First-principles data

| Formula | Case | Functional | Remark | Quadrupole coupling C_Q of ⁷¹Ga [MHz] |
|---|---|---|---|---|
| amorphous InGaZnO4 | Ga atom (bonded to 5 O; 3.98 Å from the defect) at interstitial H (charge -1; as H on metal; nearest metals Zn at 1.6 Å, In at 1.9 Å, Zn at 2.6 Å, Ga at 3.0 Å and In at 3.3 Å) | LAK on r²SCAN geometries | such values missed their lab check; a learned potential made the glass; usually not the lowest form at this charge; the sign means little, as η is near 1 | -13.3 |